DFT results

According to rev-vdW-DF2, CH$_{3}$CH(CH$_{3}$)NCH$_{2}$ adsorbed on the Al-terminated NiAl(100) surface has a ZPE change on adsorption of 0.02 eV, a net atoms-in-molecules (AIM) charge of the adsorbate of -1.61 e, a ΔΦ$_{ads}$ at an area of 1.0 nm² per adsorbate of -0.52 eV and a highest unscaled harmonic adsorbate frequency ω$_{max}$ of 3013 cm⁻¹.